DFT results

Crystal	Case	Functional	Remark	¹¹⁵In isotropic hyperfine constant [MHz]	¹¹⁵In anisotropic HF coupling A_aniso (A∥ = A_iso + 2A_aniso) [MHz]
bixbyite indium oxide	complex formed by nitrogen replacing oxygen and a missing indium atom, charge +1, spin 1/2, on the In site with 6 O at a mean 2.19 Å, about C1 symmetry, nucleus: In with 5 O at 2.08 to 2.22 Å, 3.43 Å from the atom with the most spin	HSE06	this charge is never the stable one; the isotropic part lacks core polarization	12.9	1.20